HISS predicts that a neutral Sc vacancy (site 1 of 2) in Sc2S (space group P63mc) (24-atom cell) has a density of states within about 0.4 eV of the Fermi level of 0.602 states/eV per atom.
PBEsol gives orthorhombic AuAgK2Se2 (space group Amm2, No. 38) a shear modulus (Hill average) of 16.14 GPa, a Young's modulus (Hill average) of 41.92 GPa, a Poisson's ratio (Hill average) of 0.299, a longitudinal speed of sound in a polycrystal of 3.167 km/s, a transverse speed of sound in a polycrystal of 1.697 km/s and an elastic Debye temperature of 188.8 K.
rev-vdW-DF2 predicts that a sheet of Hf2SSe3 has an ionization potential of 5.96 eV.
PET-OMAD-S (machine-learned potential) gives the neutral Ga vacancy (9-fold site) in monoclinic Ga2ZnSr2 (space group C2/m, No. 12) (30-atom supercell, elemental reference states) a formation energy of 1.13 eV.
SevenNet-0+D3(BJ) (machine-learned potential) predicts that substitutional Cl on the F site (next to 6 F and 3 La) in trigonal LaF3 (1/54 substitution) has a substitution energy of 2.59 eV.
PBEsol predicts that substitutional P on the Se site (site 2 of 2) in tetragonal La8GeSe7 (space group I4/mmm, No. 139) (1/14 substitution) has a density of states within about 0.4 eV of the Fermi level of 0.514 states/eV per atom.
BEEF-vdW gives the (100) monoclinic SnSc5Te5 surface (space group C2/m, No. 12) (12.2 Å thin film) a calculated band gap of 0.00 eV.
r2SCAN gives Si substituting for Ga (site 4 of 5) in Ga5AlP2As4 (space group Pmm2) (1 in 10) a substitution energy of 1.68 eV.
GW (G₀W₀@r2SCAN) predicts that the (100) tetragonal TiSiO4 surface (space group P-42_1m, No. 113) (4.4 Å thin film) has a calculated band gap of 6.65 eV.
r2SCAN gives substitutional P on the Se site (site 2 of 3) in monoclinic Na2GeSe3 (space group P2_1/c, No. 14) (1/12 substitution) a substitution energy of 2.34 eV.
PBEsol predicts that trigonal Ni5Pd (space group P-3m1, No. 164) has a density of states within about 0.2 eV of the Fermi level of 1.656 states/eV per atom, a spin polarisation near the Fermi level of -77.81 % and a largest spin moment on one atom of 0.706 μB.
r2SCAN predicts that substitutional Sr on the Ca site in tetragonal Bi2Pd4Ca (space group P4_2/mnm, No. 136) (1/4 substitution) has a density of states within about 0.4 eV of the Fermi level of 0.505 states/eV per atom.